Simulation summary

Task: estimate the DFT (PBEsol) result for the point defect Cl_Br (5-fold site) in Br4Li2Mn [#65] (1 in every 16 substituted).
Answer: net magnetic moment of the simulation cell (spin only) 20 Bohr magnetons and largest atomic spin magnetic moment 4.476 Bohr magnetons

Task: estimate the r2SCAN+D3(BJ) result for the point defect V_Cl^0 in ClHIK [#6] (32-atom simulation cell).
Answer: net magnetic moment of the simulation cell (spin only) 1 Bohr magnetons and largest atomic spin magnetic moment 0.608 Bohr magnetons

Q: What does DFT (LDA) give for the point defect Ag_Zn in Mg5O6Zn [#123] (1 in every 4 substituted) (remark: doubtful)?
A: The net magnetic moment of the simulation cell (spin only) is 0.252 Bohr magnetons and the largest atomic spin magnetic moment is 0.097 Bohr magnetons.

Q: What does DFT (r2SCAN) give for Fe substituting for Ir in Ca4IrO6 [R-3c] (1 in 4)?
A: The net magnetic moment of the simulation cell (spin only) is 5 Bohr magnetons and the largest atomic spin magnetic moment is 1.790 Bohr magnetons.

Q: What does BEEF-vdW give for the point defect Sn_In (site 2 of 3) in BiIn3Se6 [#11] (1 in every 12 substituted) (remark: doubtful)?
A: The net magnetic moment of the simulation cell (spin only) is 0.334 Bohr magnetons and the largest atomic spin magnetic moment is 0.063 Bohr magnetons.

Q: What does DFT (r2SCAN) give for the point defect Sn_P in Cd2GeP4Si [#82] (1 in every 20 substituted)?
A: The net magnetic moment of the simulation cell (spin only) is 1 Bohr magnetons and the largest atomic spin magnetic moment is 0.177 Bohr magnetons.

Task: estimate the DFT (r2SCAN) result for the point defect Sb_Te (site 1 of 4) in Cd4STe4Zn [#160] (1 in every 16 substituted) (remark: doubtful: the moment doesn't fit the electron count, so bands are partly filled on this k-mesh).
Answer: net magnetic moment of the simulation cell (spin only) 0.556 Bohr magnetons and largest atomic spin magnetic moment 0.157 Bohr magnetons

Q: What does DFT (PBEsol) give for Ge substituting for Bi in YBiO3 [C2/c] (1 in 8)?
A: The net magnetic moment of the simulation cell (spin only) is 1 Bohr magnetons and the largest atomic spin magnetic moment is 0.155 Bohr magnetons.

Q: What does optPBE-vdW give for CuAl2O4 [Fd-3m]?
A: The net magnetic moment of the simulation cell (spin only) is 7.999 Bohr magnetons and the largest atomic spin magnetic moment is 0.633 Bohr magnetons.

Task: estimate the PBEsol+D3 result for N substituting for O (2-fold site) in SrH2PbO2Br2 [Cm] (1 in 16).
Answer: net magnetic moment of the simulation cell (spin only) 1 Bohr magnetons and largest atomic spin magnetic moment 0.631 Bohr magnetons

Task: estimate the DFT (r2SCAN) result for Mn substituting for Ta in ZnTa2O6 [P42/mnm] (1 in 8) (remark: doubtful: the moment doesn't fit the electron count, so bands are partly filled on this k-mesh).
Answer: net magnetic moment of the simulation cell (spin only) 2.866 Bohr magnetons and largest atomic spin magnetic moment 2.761 Bohr magnetons

Task: estimate the DFT (r2SCAN) result for Mo substituting for Ge in half-Heusler TiPtGe [F-43m] (12.5% Mo).
Answer: net magnetic moment of the simulation cell (spin only) 2 Bohr magnetons and largest atomic spin magnetic moment 1.176 Bohr magnetons